First-principles data

- (1 0 0)-oriented tetragonal AuAgCs₂Cl₂Br₄ surface (space group I4/mmm), 11.3 Å film: r²SCAN ionization energy 6.3 eV